When Ba- and Mo-codoped o-ZrO2 (Pca2₁), Ba at 3.12% and Mo at 3.12% of the cation sublattice (stress-free, one quasi-random Zr30BaMoO64 cell) is calculated with DFT (PBEsol) (remark: not checked against measurements), the orientationally averaged ε∞ is 5.64.
When Bi on Si's site next to Bi on Si's site in diamond cubic Si (space group Fd-3m) (net spin 0 μB at charge +2 and 1 μB at charge +1) is calculated with HISS (remark: one charge is never the lowest (negative U); the pair isn't bound at some charges; such barriers missed their lab check, and real ones can be far lower), the Marcus electron-capture barrier, q = +2 is 1.87 eV.